DFT results

We ran GGA-PBEsol on Ag4 Br1 Cl4 Cs2 I1 (Pm, No. 6) and found that its shear modulus (Hill average) is 4.05 GPa, its Young's modulus (Hill average) is 10.65 GPa, its highest zone-centre vibration of the computed cell is 220.8 cm⁻¹, its energy of mixing from CsAg2Cl2I and CsAg2Cl2Br in the P21/m structure is 0.888 meV/atom, its Poisson's ratio (Hill average) is 0.316 and its longitudinal speed of sound in a polycrystal is 1.795 km/s.
We ran EAM (force field) on Pd3Pt5 (I4/mmm) and found that its shear modulus (Hill average) is 64.77 GPa, its Young's modulus (Hill average) is 180.3 GPa, its highest zone-centre vibration of the computed cell is 209.7 cm⁻¹, its energy of mixing from Pt and Pd in the Fm-3m structure is 3.457 meV/atom, its Poisson's ratio (Hill average) is 0.392 and its longitudinal speed of sound in a polycrystal is 4.485 km/s.
When Bi1 Mg2 O12 Sb3 (Cmm2, No. 35) is calculated with SevenNet-l3i5 (machine-learned potential), the shear modulus (Hill average) is 78.00 GPa, the Young's modulus (Hill average) is 198.1 GPa, the highest zone-centre vibration of the computed cell is 705.5 cm⁻¹, the energy of mixing from MgBi2O6 and MgSb2O6 in the P42/mnm structure is 6.668 meV/atom, the Poisson's ratio (Hill average) is 0.270 and the longitudinal speed of sound in a polycrystal is 6.303 km/s.
When Ag1 Al5 Au1 Cu3 (Cm, No. 8) is calculated with SevenNet-0 (machine-learned potential), the shear modulus (Hill average) is 21.00 GPa, the Young's modulus (Hill average) is 59.23 GPa, the highest zone-centre vibration of the computed cell is 347.6 cm⁻¹ and the energy of mixing from Au2Cu3Al5 and Ag2Cu3Al5 in the C2/m structure is -4.735 meV/atom.
When Al3 In2 N6 Sc1 (Cm, No. 8) is calculated with GGA-PBE, the shear modulus (Hill average) is 69.78 GPa, the Young's modulus (Hill average) is 182.1 GPa, the highest zone-centre vibration of the computed cell is 715.7 cm⁻¹, the Poisson's ratio (Hill average) is 0.305, the longitudinal speed of sound in a polycrystal is 7.279 km/s and the transverse speed of sound in a polycrystal is 3.856 km/s.
Experiment gives TiO2 (phase not stated) a shear modulus of 110 GPa (typical, dense ceramic) and a Young's modulus of 284.2 GPa (ceramic, pore-free). When anatase TiO2 (I41/amd) is calculated with rigid-ion Morse (force field), the shear modulus (Hill average) is 80.16 GPa, the Young's modulus (Hill average) is 210.7 GPa, the elastic constant C11 is 347.5 GPa, the elastic constant C12 is 148.9 GPa, the elastic constant C13 is 140.2 GPa and the elastic constant C33 is 210.2 GPa.
Measurements on AlN (P63mc) find a shear modulus of 126 GPa (ceramic, hot-pressed) and a Poisson's ratio of 0.25 (ceramic, hot-pressed). Measurements on AlN (phase not stated) find a Young's modulus of 320 GPa (ceramic, density 3.0 g/cm3). We ran r²SCAN on rock-salt AlN and found that its shear modulus (Hill average) is 243.6 GPa, its Young's modulus (Hill average) is 565.9 GPa, its elastic constant C11 is 476.1 GPa, its elastic constant C12 is 180.0 GPa, its elastic constant C44 is 340.1 GPa and its Poisson's ratio (Hill average) is 0.162.
We ran PET-OMAD-S (machine-learned potential) on CuAu-ordered Ga2SbAs and found that its shear modulus (Hill average) is 32.73 GPa, its Young's modulus (Hill average) is 81.55 GPa and its energy of mixing from GaSb and GaAs in the F-43m structure is 23.11 meV/atom.
In experiments on AlAs (F-43m), the shear modulus is 42.4 GPa, the Young's modulus is 116 GPa, the C11 is 119 GPa (zincblende, 298 K), the C12 is 57.2 GPa (zinc blende, 300 K), the C44 is 57.2 GPa (zinc blende, 300 K) and the Poisson's ratio is 0.26 (zincblende). We ran GFN1-xTB (tight binding) on zinc-blende AlAs (F-43m, No. 216) and found that its shear modulus (Hill average) is 27.50 GPa, its Young's modulus (Hill average) is 72.57 GPa, its elastic constant C11 is 89.98 GPa, its elastic constant C12 is 55.56 GPa, its elastic constant C44 is 37.65 GPa and its Poisson's ratio (Hill average) is 0.320.
We ran PET-OMat-S (machine-learned potential) on Hf3ZrNb2C3N3 (Pm) and found that its shear modulus (Hill average) is 150.4 GPa, its Young's modulus (Hill average) is 375.2 GPa, its highest zone-centre vibration of the computed cell is 635.6 cm⁻¹ and its energy of mixing from Hf4Nb2C3N3 and Zr4Nb2C3N3 in the Pm structure is -0.382 meV/atom.
When Ag6 K3 Nb1 P2 S12 (I222, No. 23) is calculated with MACE-MPA-0 (machine-learned potential), the shear modulus (Hill average) is 10.76 GPa, the Young's modulus (Hill average) is 29.03 GPa, the highest zone-centre vibration of the computed cell is 475.0 cm⁻¹ and the energy of mixing from KAg2PS4 and KAg2NbS4 in the I-42m structure is 0.210 meV/atom.
We ran MACE-MPA-0 (machine-learned potential) on Ge1 O4 Zr1 (Cmmm, No. 65) and found that its shear modulus (Hill average) is 96.35 GPa and its Young's modulus (Hill average) is 248.4 GPa.
We ran PET-OMat-S (machine-learned potential) on Ge2 Ru2 Th1 (I4/mmm, No. 139) and found that its shear modulus (Hill average) is 69.69 GPa, its Young's modulus (Hill average) is 181.8 GPa, its elastic constant C11 is 242.8 GPa, its elastic constant C12 is 139.1 GPa, its elastic constant C13 is 101.4 GPa and its elastic constant C33 is 229.2 GPa.
We ran GGA-PBE on Al1 B1 In2 O6 (R32, No. 155) and found that its shear modulus (Hill average) is 51.92 GPa, its Young's modulus (Hill average) is 138.2 GPa, its highest zone-centre vibration of the computed cell is 1085 cm⁻¹, its Poisson's ratio (Hill average) is 0.331, its longitudinal speed of sound in a polycrystal is 6.319 km/s and its transverse speed of sound in a polycrystal is 3.179 km/s.
We ran MACE-MPA-0+D3(BJ) (machine-learned potential) on Ge2 La1 O8 Ta1 (I-4m2, No. 119) and found that its shear modulus (Hill average) is 67.74 GPa, its Young's modulus (Hill average) is 180.7 GPa, its elastic constant C11 is 306.2 GPa, its elastic constant C12 is 64.25 GPa, its elastic constant C13 is 131.6 GPa and its elastic constant C33 is 402.1 GPa.
When Ag6 Ga1 Sn1 (P-6m2, No. 187) is calculated with PET-OMat-S (machine-learned potential), the shear modulus (Hill average) is 10.23 GPa, the Young's modulus (Hill average) is 29.34 GPa, the elastic constant C11 is 88.40 GPa, the elastic constant C12 is 72.39 GPa, the elastic constant C13 is 62.03 GPa and the elastic constant C33 is 94.77 GPa.